the first intermediate in the aqueous cleavage of the Si-O bond of SiF3-OZr(OH)3 (a cluster model of a silicate of Zr) by HF, 3 further explicit waters, etchant at 1 mol/L, associative path; at this point: adduct by B3LYP-D4/C-PCM -> Si-O distance (bond to the leaving group) 1.627 Å
orthorhombic Mo$_{2}$C in Pbcn, $\mathrm{Be_{i}}$ center by r2SCAN (remark: not checked against measurements) -> solution energy (against bulk Be) 1.70 eV
CpHf(NMe2)3 + clean Ir(111) adsorption system, not dissociated, surface concentration 0.98E14 cm-2 by r²SCAN+rVV10 (remark: partly dissociated, with a bond stretched by over 18%) -> shortest bond from adsorbate Hf to surface Ir 2.60 Å, shortest bond from adsorbate C to surface Ir 2.10 Å, largest change in Hf-C bond length on adsorption 2.332 Å, largest change in Hf-N bond length on adsorption 0.256 Å, largest change in C-C bond length on adsorption 0.095 Å
cubic OsAl in Pm$\bar{3}$m, freestanding 2.97 nm thick membrane with (110) surface orientation, made, 14-layer slab at 300 K, current in the [001] direction by r2SCAN (remark: not checked against measurements) -> ballistic conductance per width (Fermi level shifted by -0.2 eV) 45.4 G₀/nm, ballistic conductance per width (Fermi level shifted by -0.1 eV) 44.4 G₀/nm, ballistic conductance per width (Fermi level shifted by +0.1 eV) 43.7 G₀/nm, ballistic conductance per width (Fermi level shifted by +0.2 eV) 40.0 G₀/nm